CrRu2Ir (Cmcm) / r²SCAN / bulk modulus 263 GPa
LiAl2SiB6O13(OH)3 (Cm) / r²SCAN / bulk modulus 220 GPa